DFT (PBEsol) predicts that Mg2AsCl [P3m1] (under biaxial strain of +1.2% in the (0001) plane) has a strain-induced change in total energy of 2.074 meV/atom and an average in-plane stress (σ_xx + σ_yy)/2 (tensile > 0) of 1.197 GPa.

DFT-LDA predicts that Sc2CdO4 [Fd-3m] (remark: doubtful) has a harmonic mean of the directional hole effective masses of 0.854 m_e.